Calculated properties

Task: estimate the LAK on r²SCAN geometries result for a Ga atom (bonded to 4 O; 3.48 Å from the defect) at interstitial H (charge -1; as a hydroxyl; nearest metals Ga at 2.2 Å, In at 2.6 Å, In at 2.6 Å, Zn at 2.9 Å and In at 3.4 Å) in amorphous InGaZnO$_4$ quenched at 270 K/ps (remark: such values missed their lab check; a learned potential made the glass; it may ionize in a larger cell; metals trap two of the electrons, and in HSE06 such forms are almost never as stable as charge +1).
Answer: ⁷¹Ga QCC (C_Q) -9.2 MHz